First-principles data

r2SCAN shifted to the HSE06 gap gives Na2Sb4O7 (C2/c) an onset of direct absorption at 1 per μm of 4.36 eV, a theoretical onset above band gap of 0.32 eV, an onset of direct absorption at 10 per μm of 4.61 eV, a direct absorption at 589 nm of 0.00 per μm and an efficiency of an ideal solar cell 0.5 μm thick by direct absorption of 0.0 %.